First-principles data

compound; case; functional; remark; log10 of the uptake rate ratio of Ru(0001) to SiOCH at 150 °C; log10 of the uptake rate ratio of Ru(0001) to SiOCH at 250 °C; log10 of the uptake rate ratio of Ru(0001) to SiOCH at 350 °C
bare Ru(0001) versus methylated amorphous SiO2 (a model of SiOCH), with 2.8 Si-CH3 and 1.4 OH per nm²; "initial uptake of RuO4 after the inhibitor butylamine (100 Pa; a layer with a one-molecule gap in each cell wherever it stays), precursor at 10 Pa"; transition-state theory on rev-vdW-DF2//r2SCAN+rVV10 (no better than guessing on published processes); "this method missed its lab check on sticking probabilities; first steps on ideal surfaces, not a film's selectivity; one patch of a glass that a learned potential made; the slab may have a lower form; this approach missed its lab check on selectivity; uptake on Ru(0001) may be too high; uptake on SiOCH may be too low"; 13.8; 11.9; 10.6